Simulation summary

| Crystal | Symmetry | System | Method | Hole effective mass mh* harmonically averaged over directions [m₀] | Total energy per atom referenced to zero strain [meV atom⁻¹] | Tension-positive uniaxial stress [GPa] |
|---|---|---|---|---|---|---|
| MoWSe2Te2 | #44 | +1% uniaxial strain along [001] | PBE+D3(BJ) | 1.230 | 0.965 | 1.462 |
| Be3HgCdSe5 | #44 | -2.4% uniaxial strain along [100] | DFT-PBE | 0.298 | 3.310 | -2.056 |